Computed values

## clean Mo(110) surface, reaction CF3COOH → C2OF3* + O* + H* (in which further bonds part too), 1.12 nm² supercell, gas pressure 10 Pa
transition-state theory on r²SCAN+rVV10 results
remark: this method missed its lab check on sticking probabilities; other bonds change too
log10(k$_{rev}$/s⁻¹) at 250 °C: -19.4

## clean Ru(0001) surface, reaction [C2H3O2]* + MoO2Cl2 → Cl* + [C2H3O2]MoO2Cl* at a full inhibitor layer of acetic acid (bound by AcOH → C2H3O2* + ½ H2; 7.6 per nm²), less one molecule per cell,, 1.57 nm² supercell, gas pressure 10 Pa
transition-state theory on optB88-vdW//r²SCAN+rVV10 results
remark: not checked against measurements; from a constrained structure, not a true saddle; the top may be a constrained point on the way into the layer; with estimated vibrations
log10(k$_{rev}$/s⁻¹) at 400 °C: 10.8

## clean W(110) surface, reaction C5HF6O2* + H2 → Hhfac + H* at a full inhibitor layer of hexafluoroacetylacetone (enol) (bound by Hhfac → C5HO2F6* + ½ H2; 2.0 per nm²), 1.48 nm² supercell, gas pressure 10 Pa
transition-state theory on rev-vdW-DF2//r²SCAN+rVV10 results
remark: r2SCAN+rVV10 missed its lab check on layers' densities and losses
log10(k$_{rev}$/s⁻¹) at 250 °C: 9.6
Arrhenius activation energy for desorption of the gaseous product at 250 °C: 2.79 eV
log10 k$_{des}$ (k$_{des}$ in s⁻¹) for the gaseous product at 250 °C: -6.9
log10 of the reaction probability per surface collision at 250 °C: -26.9

## clean Cu(111) surface, reaction HfCp(NMe2)3 → C11H22HfN3* + H* (by C-H scission; HfCp(NMe2)3 = (cyclopentadienyl)tris(dimethylamido)hafnium) at a full inhibitor layer of 1,3-dimethylimidazol-2-ylidene (bound by IMe → C5H7N2* + ½ H2; 3.4 per nm²), less one molecule per cell,, 1.48 nm² supercell, gas pressure 10 Pa
transition-state theory on optB88-vdW//r²SCAN+rVV10 results
remark: not checked against measurements; a higher saddle may lie on the way; a product has no bond to the surface, and might desorb; an unconfirmed saddle; the inhibitors move aside, over an unknown barrier; with estimated vibrations
log10(k$_{rev}$/s⁻¹) at 250 °C: 8.9

## non-crystalline Al$_2$O$_3$ with 7.2 OH groups per square nanometre and Ru(EtCp) grafted onto O by reaction of 1,1′-diethylruthenocene with a surface O-H group (EtCpH eliminated), reaction Ru(EtCp)* + H2 → RuH(EtCp)* + H* (with that H on an atom that held the fragment), 1.11 nm² supercell, gas pressure 10 Pa
transition-state theory on ωB97M-V//r²SCAN+rVV10 results
remark: not checked against measurements; one patch of a glass that a learned potential made; the slab has a lower form
log10(k$_{rev}$/s⁻¹) at 250 °C: 6.8

## bare TiN(100) slab, reaction WF6 → WF5* + F* at a full inhibitor layer of acetylacetone (enol) (bound by Hacac → C5H7O2* + ½ H2; 3.4 per nm²), less one molecule per cell,, 1.78 nm² supercell, gas pressure 10 Pa
transition-state theory on optB88-vdW//r²SCAN+rVV10 results
remark: not checked against measurements; from a constrained structure, not a true saddle; the rate leaves out the wait in a deeper state, so may be far too fast; the top may be a constrained point on the way into the layer; with estimated vibrations
log10(k$_{rev}$/s⁻¹) at 400 °C: -5.9
log10 of the reaction probability per surface collision at 400 °C: 0.0

## hydroxylated hexagonal La$_2$O$_3$(0001) (10.0 OH/nm²), reaction O-H* + HfCl4 → O-HfCl3* + HCl, 1.20 nm² supercell, gas pressure 10 Pa
transition-state theory on ωB97M-V//r²SCAN+rVV10 results
remark: r2SCAN+rVV10 missed its lab check on sticking probabilities; a higher saddle may lie on the way; other bonds change too; the saddle may be that of another motion; the slab has a lower form; the surface has many forms, and lower ones may exist; with estimated vibrations
log10(k$_{rev}$/s⁻¹) at 250 °C: 11.7
log10 of the reaction probability per surface collision at 250 °C: 0.0

## hydroxylated m-ZrO$_2$($\bar{1}$11) with 4.5 × 10¹⁴ bridging OH/cm², reaction O-H* + Hf(NMe2)4 → O-Hf(NMe2)3* + HNMe2 (Hf(NMe2)4 = tetrakis(dimethylamido)hafnium) at a full inhibitor layer of acetic acid (bound by AcOH + OH* → C2H3O2* + H2O; 4.5 per nm²), less one molecule per cell,, 1.33 nm² supercell, gas pressure 10 Pa
transition-state theory on ωB97M-V//r²SCAN+rVV10 results
remark: not checked against measurements; from a constrained structure, not a true saddle; with estimated vibrations
log10(k$_{rev}$/s⁻¹) at 250 °C: 8.0
log10 of the reaction probability per surface collision at 250 °C: -0.6